Computed values

formula  system  functional  remark  result
SiO2 (amorphous)  one H2O molecule, TS geometry at one supercell's bottleneck, centred 2.11 Å from the nearest atom of the empty host, with a closest H–O contact of 1.79 Å  r2SCAN+rVV10  a learned potential made the glass  Bader charge of the molecule -0.01 e; longest bond length in the molecule 0.967 Å; largest displacement of an atom of the glass 0.32 Å; strain energy of the glass 0.94 eV
porous OSG (SiCOH) with CH3/Si = 2/3 (Si27C18O45H54 cell)  one triplet O2 molecule, most favorable site in one cell, center to nearest glass atom 2.9 Å before insertion, shortest contact after insertion 2.65 Å for O–H, no thermal motion  r2SCAN+rVV10  the glass is a bond-switching model; the search can miss sites where the gas takes an electron or reacts  Bader charge of the molecule -0.01 e; share of the free molecule's spin that stays on it 1; bond length in the molecule 1.224 Å; largest displacement of an atom of the glass 0.15 Å; strain energy of the glass 0.01 eV
non-crystalline SiC hydrogenated to 42 at.% H (cell formula Si40C44H60)  one CO2 molecule, TS geometry at one supercell's bottleneck, centred 1.55 Å from the nearest atom of the empty host, with a closest O–H contact of 1.92 Å  r2SCAN+rVV10  the glass is a bond-switching model; for the intact gas, which may also react with the glass  Bader charge of the molecule -0.07 e; longest bond length in the molecule 1.168 Å; largest displacement of an atom of the glass 0.58 Å; strain energy of the glass 1.00 eV
Si46N32C26H28 model of a-SiCN:H at 21 at% H  one Cl2 molecule, most favorable site in one cell, center to nearest glass atom 2.6 Å before insertion, shortest contact after insertion 2.38 Å for Cl–H, no thermal motion  r2SCAN+rVV10  the glass is a bond-switching model; for the intact gas, which may also react with the glass  Bader charge of the molecule -0.14 e; bond length in the molecule 2.052 Å; largest displacement of an atom of the glass 0.12 Å; strain energy of the glass 0.07 eV
borophosphosilicate glass (Si28B6P4O75, B:P:Si = 3:2:14)  one triplet O2 molecule, at one cell's bottleneck, in a ring of 9 Si, 2 B and 11 O atoms, centred 2.05 Å from the nearest atom of the undisturbed glass, closest contact O to B 2.48 Å, at the transition state  r2SCAN+rVV10  the glass is a bond-switching model; the search can miss sites where the gas takes an electron or reacts  Bader charge of the molecule -0.05 e; share of the free molecule's spin that stays on it 0.98; bond length in the molecule 1.226 Å; largest displacement of an atom of the glass 0.77 Å; strain energy of the glass 0.50 eV
a-C:H with a hydrogen content of 36 at.% (simulation cell C96H54)  one CH4 molecule, most stable site in a single supercell, center 2.32 Å from the nearest unperturbed host atom, shortest guest–host distance d(H–H) = 1.84 Å, static  r2SCAN+rVV10  the glass is a bond-switching model  Bader charge of the molecule -0.02 e; longest bond length in the molecule 1.090 Å; largest displacement of an atom of the glass 0.30 Å; strain energy of the glass 0.13 eV
amorphous SiOCN (hydrogen content 11 at.%, cell composition Si40O40N18C10H14)  one N2 molecule, at one cell's bottleneck, in a ring of 8 Si, 1 C, 2 N and 5 O atoms, centred 2.14 Å from the nearest atom of the undisturbed glass, closest contact N to H 2.38 Å, at the transition state  r2SCAN+rVV10  the glass is a bond-switching model; for the intact gas, which may also react with the glass  Bader charge of the molecule -0.03 e; bond length in the molecule 1.112 Å; largest displacement of an atom of the glass 0.25 Å; strain energy of the glass 0.10 eV
amorphous SiOC (9 at.% C, no H, modeled as Si42C10O64)  one HCl molecule, diffusion-path bottleneck for a single cell, surrounding ring of 8 Si, 2 C and 6 O, nearest atom of the undisturbed glass 1.79 Å from the centre, closest gas–glass pair H–O at 1.58 Å, evaluated at the transition state  r2SCAN+rVV10  the glass is a bond-switching model; for the intact gas, which may also react with the glass  Bader charge of the molecule -0.02 e; bond length in the molecule 1.333 Å; largest displacement of an atom of the glass 0.80 Å; strain energy of the glass 2.65 eV
Si2N2O (amorphous)  one H2 molecule, most favorable site in one cell, center to nearest glass atom 2.73 Å before insertion, shortest contact after insertion 2.57 Å for H–O, no thermal motion  r2SCAN+rVV10  a learned potential made the glass  Bader charge of the molecule 0.00 e; bond length in the molecule 0.747 Å; largest displacement of an atom of the glass 0.03 Å; strain energy of the glass 0.01 eV
amorphous Si44N62H26 (a model of SiN:H at 20 at.% H concentration)  one H2 molecule, most stable site in a single supercell, center 2.02 Å from the nearest unperturbed host atom, shortest guest–host distance d(H–H) = 2.01 Å, static  r2SCAN+rVV10  the glass is a bond-switching model  Bader charge of the molecule -0.02 e; bond length in the molecule 0.750 Å; largest displacement of an atom of the glass 0.14 Å; strain energy of the glass 0.01 eV
MgSiO3 (amorphous)  one H2 molecule, most favorable site in one cell, center to nearest glass atom 2.36 Å before insertion, shortest contact after insertion 2.32 Å for H–O, no thermal motion  r2SCAN+rVV10  a learned potential made the glass  Bader charge of the molecule -0.02 e; bond length in the molecule 0.750 Å; largest displacement of an atom of the glass 0.08 Å; strain energy of the glass 0.03 eV
organosilicate glass (SiCOH) with one methyl group to each Si (modelled as Si22C22O33H66)  one NH3 molecule, at one cell's bottleneck, centred 1.51 Å from the nearest atom of the undisturbed glass, closest contact H to H 2.10 Å, at the transition state  r2SCAN+rVV10  the glass is a bond-switching model; one of the path's saddles is unconfirmed, so the barrier may be too low  Bader charge of the molecule 0.01 e; longest bond length in the molecule 1.019 Å; largest displacement of an atom of the glass 1.79 Å; strain energy of the glass 0.22 eV
amorphous TiO2  one H2 molecule, at one cell's lowest site, centred 2.57 Å from the nearest atom of the undisturbed glass, closest contact H to O 2.33 Å, at rest  r2SCAN+rVV10  a learned potential made the glass  Bader charge of the molecule 0.00 e; bond length in the molecule 0.745 Å; largest displacement of an atom of the glass 0.11 Å; strain energy of the glass 0.02 eV
amorphous Si3N4  one H2 molecule, at one cell's bottleneck, in a ring of 4 Si and 4 N atoms, centred 1.8 Å from the nearest atom of the undisturbed glass, closest contact H to Si 1.87 Å, at the transition state  r2SCAN+rVV10  a learned potential made the glass; for the intact gas, which may also react with the glass  Bader charge of the molecule -0.10 e; bond length in the molecule 0.746 Å; largest displacement of an atom of the glass 0.28 Å; strain energy of the glass 0.59 eV
Nb2O5 (amorphous)  one H2 molecule, most favorable site in one cell, center to nearest glass atom 2.59 Å before insertion, shortest contact after insertion 2.38 Å for H–O, no thermal motion  r2SCAN+rVV10  a learned potential made the glass  Bader charge of the molecule 0.00 e; bond length in the molecule 0.746 Å; largest displacement of an atom of the glass 0.07 Å; strain energy of the glass 0.02 eV
organosilicate glass (SiCOH) with one methyl group to three Si (modelled as Si30C10O55H30)  one NO molecule, at one cell's lowest site, centred 2.81 Å from the nearest atom of the undisturbed glass, closest contact O to H 2.53 Å, at rest  r2SCAN+rVV10  the glass is a bond-switching model; the search can miss sites where the gas takes an electron or reacts  Bader charge of the molecule -0.02 e; share of the free molecule's spin that stays on it 0.99; bond length in the molecule 1.166 Å; largest displacement of an atom of the glass 0.17 Å; strain energy of the glass 0.01 eV